First-principles data

According to r2SCAN, an O atom (bonded to 2 Ga and 1 Zn; 3.04 Å from the defect) at an O vacancy (charge 0; the missing O was bonded to 2 In and 1 Ga; nearest metals In at 1.7 Å, In at 2.1 Å, Ga at 2.4 Å, Ga at 3.1 Å and Ga at 3.4 Å) in a-InGaZnO<sub>4</sub> (cooling rate 270 K/ps) (remark: such values missed their lab check; a learned potential made the glass; the structure isn't a minimum in HSE06) has a quadrupole coupling C_Q of ¹⁷O of 4.34 MHz and a field-gradient asymmetry η of 0.72.